wurtzite ZnO (P63mc), Mg on Zn's site, charge 0; r2SCAN meta-GGA (remark: such values missed their lab check, which had only other elements); Zn 2p binding-energy shift from the defect-free crystal in the initial-state approximation (average of 11 atoms 3.2 Å from the defect center): 0.01 eV